DFT results

- Ga$_2$Mn$_2$Si (0001) (P$\bar{3}$m1, #164), 10.0 Å film: HSE (remark: doubtful: it includes the strain energy of another functional's geometry) E$_{surf}$ 1.11 J/m2
- Li$_2$MnO$_6$Te (100) (C2, #5), 7.1 Å film: HISS (remark: doubtful: it includes the strain energy of another functional's geometry) E$_{surf}$ 1.31 J/m2
- F$_3$KLi$_2$ (100) (I4/mmm, #139), 5.6 Å film: GGA-PBEsol E$_{surf}$ 0.43 J/m2
- AuNa$_3$O$_2$ (100) (P4$_2$/mnm, #136), 9.7 Å film: r²SCAN+D3(BJ)-ATM E$_{surf}$ 0.70 J/m2
- LaNi$_3$Zn$_2$ (110) (Cmcm, #63), 12.2 Å film: MACE-MPA-0 (machine-learned potential) E$_{surf}$ 1.12 J/m2
- Ru$_3$Ti$_5$ (110) (P4/mmm, #123), 4.3 Å film: HISS (remark: doubtful: it includes the strain energy of another functional's geometry) E$_{surf}$ 2.56 J/m2
- Br$_6$SeTl$_2$ (101) (I4/m, #87), 17.7 Å film: PET-OMat-S (machine-learned potential) E$_{surf}$ 0.02 J/m2
- Hf$_2$NiTa (110) (P4/mmm, #123), 6.6 Å film: LDA (remark: doubtful: it includes the strain energy of another functional's geometry) E$_{surf}$ 2.38 J/m2
- RuSnTiV (110) (F$\bar{4}$3m, #216), 4.4 Å film: GGA-PBEsol E$_{surf}$ 1.90 J/m2
- ordered AgCl$_{0.5}$Br$_{0.5}$ (110) (Fmm2, #42), 8.1 Å film: r²SCAN E$_{surf}$ 0.12 J/m2
- Ni$_3$PdSc$_4$ (10$\bar{1}$0) (R$\bar{3}$m, #166), 6.5 Å film: r²SCAN E$_{surf}$ 1.60 J/m2
- Ba$_3$CaSr$_3$ (0001) (P6$_3$/m, #176), 13.7 Å film: GGA-PBEsol E$_{surf}$ 0.39 J/m2
- CoPtCu4 (P-3m1), (10-10) surface, 13.5 Å film: GGA-PBEsol E$_{surf}$ 1.85 J/m2
- LaLuO$_3$ (11$\bar{2}$0) (P3m1, #156), 5.6 Å film: AM05 E$_{surf}$ 1.29 J/m2
- SrBe2N2 (I4/mcm), (101) surface, 8.9 Å film: r²SCAN+rVV10 E$_{surf}$ 1.52 J/m2
- Al$_4$RhRu$_3$ (100) (I4/mmm, #139), 8.4 Å film: HSE (remark: doubtful: it includes the strain energy of another functional's geometry) E$_{surf}$ 2.48 J/m2
- CHf$_2$N (101) (I4$_1$/amd, #141), 8.1 Å film: r²SCAN E$_{surf}$ 2.40 J/m2
- Au$_2$Ca$_4$Ge (0001) (R$\bar{3}$m, #166), 16.5 Å film: GGA-PBEsol E$_{surf}$ 0.52 J/m2
- AsGaIn$_2$P$_2$ (010) (Cm, #8), 4.1 Å film: GGA-PBEsol E$_{surf}$ 0.54 J/m2
- CaCu$_4$Ni$_2$ (100) (I4/mmm, #139), 9.3 Å film: GGA-PBEsol E$_{surf}$ 1.59 J/m2
- Y3NbRu4 (P4/mmm), (110) surface, 11.6 Å film: PET-OMat-S (machine-learned potential) E$_{surf}$ 1.50 J/m2
- Ir$_2$SiZr (001) (Cmcm, #63), 10.3 Å film: r²SCAN E$_{surf}$ 2.92 J/m2
- Al$_3$Ca$_2$ (100) (Fdd2, #43), 12.7 Å film: r²SCAN E$_{surf}$ 0.92 J/m2
- PdAgSn4 (P4/mmm), (101) surface, 3.8 Å film: GGA-PBEsol E$_{surf}$ 0.59 J/m2